Simulation summary

TiN(100) (clean surface), (ethylcyclopentadienyl)(pyrrolyl)ruthenium adsorbed on a full inhibitor layer of acetic acid (bound by AcOH → C2H3O2* + ½ H2; 5.6 per nm²), less one molecule per cell,, supercell area of 1.78 nm²
functional: r2SCAN+rVV10
remark: its electronic state is in doubt
closest N···Ti contact, N of the molecule to Ti of the surface: 2.32 Å
precursor Ru height relative to the top of the undisturbed layer (highest heavy atom): 0.3 Å
net charge of the adsorbed molecule by Bader charge analysis: 0.05 e